{"compound": "UNa₂TeO₇", "space_group": "Ama2, orthorhombic", "method": "HSE06 hybrid DFT", "high-frequency dielectric constant": 3.41, "refractive index": 1.85, "optical birefringence": 0.075, "below-bandgap Fresnel reflectance": 0.088, "electronic polarizability [Å³ per formula unit]": 15.7}
{"compound": "CaBi4O9", "space_group": "P2/c", "method": "HSE06 hybrid DFT", "high-frequency dielectric constant": 5.36, "refractive index": 2.31, "optical birefringence": 0.100, "below-bandgap Fresnel reflectance": 0.157, "electronic polarizability [Å³ per formula unit]": 29.1}
{"compound": "NbTaO₂N₂", "space_group": "C2/m, monoclinic", "method": "r2SCAN meta-GGA", "high-frequency dielectric constant": 7.26, "ε0 − ε∞": 31.8, "refractive index": 2.69, "optical birefringence": 0.263, "below-bandgap Fresnel reflectance": 0.210, "electronic polarizability [Å³ per formula unit]": 13.1}
{"compound": "HgK₄P₂", "space_group": "R3̄m, rhombohedral", "method": "HSE06 hybrid DFT", "high-frequency dielectric constant": 4.33, "refractive index": 2.08, "optical birefringence": 0.429, "below-bandgap Fresnel reflectance": 0.123, "electronic polarizability [Å³ per formula unit]": 30.7}
{"compound": "AlTaVO6", "space_group": "P42nm", "method": "r2SCAN+U and HSE06", "remark": "has imaginary modes", "high-frequency dielectric constant": 5.12, "refractive index": 2.26, "optical birefringence": 0.076, "below-bandgap Fresnel reflectance": 0.150, "electronic polarizability [Å³ per formula unit]": 12.6, "highest polar LO phonon frequency [1/cm]": 861}
{"compound": "MoYO₃", "space_group": "Pnma, orthorhombic", "method": "r2SCAN+U and HSE06", "high-frequency dielectric constant": 5.25, "ε0 − ε∞": 13.5, "refractive index": 2.29, "optical birefringence": 0.118, "below-bandgap Fresnel reflectance": 0.154, "electronic polarizability [Å³ per formula unit]": 8.66}
{"compound": "ZnMgO₂", "space_group": "I4̄2d, tetragonal", "method": "r2SCAN meta-GGA", "high-frequency dielectric constant": 3.43, "ε0 − ε∞": 3.55, "refractive index": 1.85, "optical birefringence": 0.012, "below-bandgap Fresnel reflectance": 0.089, "electronic polarizability [Å³ per formula unit]": 5.04}
{"compound": "Ga2Te3", "space_group": "I41md", "method": "r2SCAN and r2SCAN+rVV10", "high-frequency dielectric constant": 7.23, "ε0 − ε∞": 2.23, "refractive index": 2.69, "optical birefringence": 0.115, "below-bandgap Fresnel reflectance": 0.210, "electronic polarizability [Å³ per formula unit]": 27.9}
{"compound": "Pb15TiO17", "space_group": "Pmm2", "method": "r2SCAN and r2SCAN+rVV10", "high-frequency dielectric constant": 6.09, "ε0 − ε∞": 12.1, "refractive index": 2.47, "optical birefringence": 0.132, "below-bandgap Fresnel reflectance": 0.179, "electronic polarizability [Å³ per formula unit]": 92.5}
{"compound": "V₂CuAg₂BaO₈", "space_group": "P1̄, triclinic", "method": "HSE06 hybrid DFT", "high-frequency dielectric constant": 4.23, "refractive index": 2.06, "optical birefringence": 0.050, "below-bandgap Fresnel reflectance": 0.120, "electronic polarizability [Å³ per formula unit]": 23.7}
{"compound": "NbMgLa₂O₆", "space_group": "P2₁/c, monoclinic", "method": "HSE06 hybrid DFT", "high-frequency dielectric constant": 4.66, "refractive index": 2.16, "optical birefringence": 0.051, "below-bandgap Fresnel reflectance": 0.135, "electronic polarizability [Å³ per formula unit]": 16.9}
{"compound": "ZnMg₃O₄", "space_group": "Cm, monoclinic", "method": "HSE06 hybrid DFT", "high-frequency dielectric constant": 2.95, "refractive index": 1.72, "optical birefringence": 0.020, "below-bandgap Fresnel reflectance": 0.070, "electronic polarizability [Å³ per formula unit]": 8.88}
{"compound": "indium tantalate", "space_group": "Pnc2, orthorhombic", "method": "r2SCAN meta-GGA", "high-frequency dielectric constant": 4.56, "ε0 − ε∞": 14.1, "refractive index": 2.14, "optical birefringence": 0.078, "below-bandgap Fresnel reflectance": 0.131, "electronic polarizability [Å³ per formula unit]": 9.42}
{"compound": "Rb2Ba3Cu2Sb2S10", "space_group": "C2/m", "method": "r2SCAN and r2SCAN+rVV10", "high-frequency dielectric constant": 5.60, "ε0 − ε∞": 6.45, "refractive index": 2.37, "optical birefringence": 0.318, "below-bandgap Fresnel reflectance": 0.165, "electronic polarizability [Å³ per formula unit]": 70.1}
{"compound": "C₁₂H₁₂DyNaO₁₂", "space_group": "C222₁, orthorhombic", "method": "r2SCAN and r2SCAN+rVV10", "high-frequency dielectric constant": 2.61, "refractive index": 1.61, "optical birefringence": 0.192, "below-bandgap Fresnel reflectance": 0.055, "electronic polarizability [Å³ per formula unit]": 31.6}
{"compound": "RuCaO₄", "space_group": "P1̄, triclinic", "method": "HSE06 hybrid DFT", "high-frequency dielectric constant": 4.40, "refractive index": 2.10, "optical birefringence": 0.223, "below-bandgap Fresnel reflectance": 0.126, "electronic polarizability [Å³ per formula unit]": 9.72}
{"compound": "TiAl₁₀Ba₃O₂₀", "space_group": "C2/m, monoclinic", "method": "HSE06 hybrid DFT", "high-frequency dielectric constant": 3.05, "refractive index": 1.75, "optical birefringence": 0.049, "below-bandgap Fresnel reflectance": 0.074, "electronic polarizability [Å³ per formula unit]": 40.8}
{"compound": "PdCa₂O₄", "space_group": "Pbam, orthorhombic", "method": "HSE06 hybrid DFT", "high-frequency dielectric constant": 5.17, "refractive index": 2.27, "optical birefringence": 0.557, "below-bandgap Fresnel reflectance": 0.151, "electronic polarizability [Å³ per formula unit]": 12.1}
{"compound": "SnSrLi₂S₄", "space_group": "I4̄2m, tetragonal", "method": "HSE06 hybrid DFT", "high-frequency dielectric constant": 4.54, "refractive index": 2.13, "optical birefringence": 0.018, "below-bandgap Fresnel reflectance": 0.130, "electronic polarizability [Å³ per formula unit]": 23.2}
{"compound": "MoZrO₄", "space_group": "I4₁/amd, tetragonal", "method": "HSE06 hybrid DFT", "high-frequency dielectric constant": 5.80, "refractive index": 2.41, "optical birefringence": 0.026, "below-bandgap Fresnel reflectance": 0.171, "electronic polarizability [Å³ per formula unit]": 9.28}
{"compound": "RhSi₃P₂", "space_group": "P1, triclinic", "method": "r2SCAN meta-GGA", "high-frequency dielectric constant": 16.7, "ε0 − ε∞": 2.78, "refractive index": 4.09, "optical birefringence": 0.291, "below-bandgap Fresnel reflectance": 0.368, "electronic polarizability [Å³ per formula unit]": 20.0}
{"compound": "calcium hexafluorotitanate", "space_group": "R3̄, rhombohedral", "method": "HSE06 hybrid DFT", "high-frequency dielectric constant": 2.02, "refractive index": 1.42, "optical birefringence": 0.004, "below-bandgap Fresnel reflectance": 0.030, "electronic polarizability [Å³ per formula unit]": 8.03}
{"compound": "Nb₃InO₉", "space_group": "P2₁, monoclinic", "method": "HSE06 hybrid DFT", "high-frequency dielectric constant": 4.99, "refractive index": 2.23, "optical birefringence": 0.041, "below-bandgap Fresnel reflectance": 0.145, "electronic polarizability [Å³ per formula unit]": 21.5}
{"compound": "IrTe₆Br₃", "space_group": "R3̄c, rhombohedral", "method": "HSE06 hybrid DFT", "high-frequency dielectric constant": 9.17, "refractive index": 3.03, "optical birefringence": 0.732, "below-bandgap Fresnel reflectance": 0.254, "electronic polarizability [Å³ per formula unit]": 54.1}